At the transition-state theory on r2SCAN+rVV10 level, the reaction [C4H12NSi]* + Mo(C6H6)2 → [C4H12NSi]Mo(C6H6)* + C6H6 at a full inhibitor layer of bis(dimethylamino)dimethylsilane (bound by SiMe2(NMe2)2 + H* → SiC4H12N* + C2H7N; 2.1 per nm²) on a-SiO₂ (4.1 OH/nm²) (10 Pa gas pressure, 1.45 nm² cell) (remark: not checked against measurements; a structure isn't fully relaxed; from a constrained structure, not a true saddle; one patch of a glass that a learned potential made; the slab has a lower form; with estimated vibrations) shows a base-10 logarithm of the per-site net rate in s⁻¹ at 150 °C, assuming no competing reactions of -19.9, a base-10 logarithm of the per-site net rate in s⁻¹ at 250 °C, assuming no competing reactions of -15.5 and a base-10 logarithm of the per-site net rate in s⁻¹ at 350 °C, assuming no competing reactions of -12.5.